Simulation summary

When Fe3PtPd2 (space group Cmmm) is calculated with r²SCAN, the lowest zone-center optical phonon frequency (negative if imaginary) is 95.49 cm⁻¹.